Simulation summary

compound  symmetry  case  method  remark  highest zone-center phonon [cm⁻¹]
Ge4 S1 Se2 Te1  Pmmm  -  DFT (PBEsol)  without LO-TO splitting  182
Al1 Co1 Mn1 Si1  F-43m  uniaxial strain ε = -0.75% along [111]  PET-OMat-S (machine-learned potential)  without LO-TO splitting  370